First-principles data

## a-Ta2O5 surface with OH coverage of 4.7 nm⁻², etch step *Ta + *OH + HF(g) → *Ta-F + H2O(g) (HF turning OH into H2O), site Ta initially bonded to O at 1.90, 1.90, 1.90, 2.04, 2.09 and 2.10 Å, 1.27 nm² cell
RPBE//r2SCAN+rVV10 results
remark: not checked against measurements; a better way to the gas may need less; a higher saddle may lie on the way; one patch of a glass that a learned potential made; other bonds change too; the saddle covers only a later part of the step; the surface is metastable, as it has a lower form
maximum energy increase from any state to any later state along the reaction path, counting desorption: 1.06 eV

## hydroxylated (0001) slab of wurtzite ZnO (bridging OH: 5.6 nm⁻²), surface Zn atom (bonded to 3 O, and to Cl of the adsorbate; 1.3 Å below the adsorbate-free surface's top heavy atom) beside reacted Si2Cl6 (split into Cl5Si2 (on O) and Cl (on Zn)), surface concentration Γ = 0.92 nm⁻²
HSE06 ΔSCF on r2SCAN+rVV10 geometries results
remark: its lab check passed, but had no case like this; the slab has an unscreened polarization field; the slab's own field lowers the top's lines by roughly 0.2 eV against the substrate's; its calibration, in a metal, may not carry over; other products may be lower
BE(Zn 2p3/2) relative to E_vac of the surface prior to adsorption (single-line experimental calibration): 1024.45 eV